1. RhPdCuIn (space group #216), Zn incorporated on the In sublattice (Zn$_{\mathrm{In}}$), doped with 25% zinc: TASK (remark: doubtful) density of states within about 0.4 eV of the Fermi energy 0.427 states/eV per atom
2. Ba$_3$MgLa$_3$Se$_8$ (space group #166), neutral La-on-Ba antisite defect (La$_{\mathrm{Ba}}$), 30-atom host supercell, chemical potentials taken from the elemental phases: hybrid DFT (HSE06) (remark: doubtful: it includes the strain energy of another functional's geometry) energy of formation 0.38 eV
3. TaS2 (space group R-3m), Ru substituting for Ta, 25% Ru: vdW-DF-cx density of states within about 0.4 eV of the Fermi energy 0.616 states/eV per atom, spin polarization ratio near the Fermi energy -4.26 %, net spin magnetic moment per cell 1.27 μ_B, largest local magnetic moment (spin contribution) 0.895 μ_B
4. SrPdAl$_3$, (100) surface slab, roughly 13 Å in thickness, outermost Al sites occupied by Ga: hybrid DFT (HSE06) (remark: doubtful) density of states within about 0.2 eV of the Fermi energy 0.391 states/eV per atom
5. Mg$_2$FeH$_6$ (space group #225), neutral vacant Fe site (Va$_{\mathrm{Fe}}$), 36-atom host supercell, chemical potentials taken from the elemental phases: DFT (PBEsol) (remark: doubtful) energy of formation 6.62 eV
6. RbAgO$_2$ (space group #63), Cl incorporated on the O sublattice (Cl$_{\mathrm{O}}$), 1 out of 16: DFT (PBEsol) (remark: doubtful) calculated maximum gap around the Fermi energy 0.426 eV
7. VMo$_4$ (space group #12), (100) surface, 18.9 Å slab: DFT (PBEsol) E$_{vac}$ − E$_F$ 4.22 eV
8. Hf$_2$ZrTiSe$_8$ (space group #12), In incorporated on the Hf sublattice (In$_{\mathrm{Hf}}$), 1 out of 8: r²SCAN+rVV10 (remark: doubtful: it includes the strain energy of another functional's geometry) substitution energy E$_{sub}$ 3.64 eV
9. PdNi$_4$, (100) surface slab, ~7 Å thick ({211} of the parent cubic lattice), outermost Ni replaced by Pt: WC density of states within about 0.2 eV of the Fermi energy 1.702 states/eV per atom, spin polarization ratio near the Fermi energy -62.19 %, largest local magnetic moment (spin contribution) 0.813 μ_B
10. Cd$_4$SeTe$_3$ (space group #6), neutral Cd-on-Te antisite defect (Cd$_{\mathrm{Te}}$) (site 3 of 6), cell size N$_{atoms}$ = 32: DFT (r2SCAN) average outward displacement of the defect's nearest neighbors -0.004 Å, maximum host-atom displacement Δr$_{max}$ 0.270 Å
11. Ag$_2$AlGaSSe$_3$ (space group #1): DFT (PBEsol) effective mass of electrons 0.11 m_0
12. InGa3As3Sb (space group R3m): r²SCAN+D3(BJ)+SOC density of states within about 0.4 eV of the Fermi energy 0.065 states/eV per atom
13. RhPtNi$_2$ (space group #119), (100) surface, 7.3 Å slab: DFT (r2SCAN) surface energy per unit area 2.35 J m-2
14. Y3Al4Ge2 (space group P31m): r²SCAN+D3(BJ)-ATM density of states within about 0.4 eV of the Fermi energy 0.382 states/eV per atom
15. Si2GeSn (space group Pmm2), Bi substituting for Sn (next to 2 Ge and 2 Sn), 1 in 8: DFT (r2SCAN) lattice parameter a 4.053 Å, lattice constant b 4.094 Å, lattice parameter c 11.67 Å, mean dopant–neighbour distance over the 4 closest atoms 2.793 Å, ΔV$_{atom}$/V$_{atom}$ 0.725 %
16. Cd2Hg2SSe3 (space group P3m1), Te substituting for S, 1 in 4: HSE12+SOC calculated maximum gap around the Fermi energy 0.807 eV, calculated HOMO-LUMO gap 0.807 eV
17. SrCaAl$_4$Po$_8$ (space group #89): DFT (PBEsol) hole eff. mass (directional harmonic avg.) 0.152 m_0, maximum zone-centre vibrational frequency of the computational cell 323.4 1/cm, ΔE$_{mix}$ vs. I422 SrAl$_2$Po$_4$ and I422 CaAl$_2$Po$_4$ 0.101 meV/atom, arithmetic mean of the Voigt and Reuss shear moduli 15.62 GPa, Hill-averaged Young's modulus 39.72 GPa, ν$_H$ 0.271
18. Pd$_6$Al$_5$ (space group #71), (001) surface, 6.4 Å slab: DFT (PBEsol) E$_{vac}$ − E$_F$ 4.80 eV
19. V2ZnN (space group R-3m), neutral Zn vacancy, 28-atom cell, from the pure elements: hybrid DFT (HSE06) (remark: doubtful: it includes the strain energy of another functional's geometry) energy of formation 2.02 eV
20. TeO$_2$ (space group #43): r²SCAN+D4 formation energy per atom -1.09 eV per atom; vs experiment: TeO2 (tetragonal, P41212): formation enthalpy -316.3 kJ/mol (298 K)
21. PdNiAuIn (space group Pmmm): r²SCAN+rVV10 density of states within about 0.4 eV of the Fermi energy 0.404 states/eV per atom
22. In4Se3S (space group P2/m): r²SCAN+D3(BJ) effective mass of electrons 0.13 m_0
23. Sc$_2$InAlC (space group #123), Ga incorporated on the In sublattice (Ga$_{\mathrm{In}}$), 1 out of 6: r²SCAN+SOC density of states within about 0.4 eV of the Fermi energy 0.232 states/eV per atom
24. CsZnAs (space group #12), P incorporated on the As sublattice (P$_{\mathrm{As}}$), 1 out of 12: SG4 calculated maximum gap around the Fermi energy 0.969 eV, calculated HOMO-LUMO gap 0.969 eV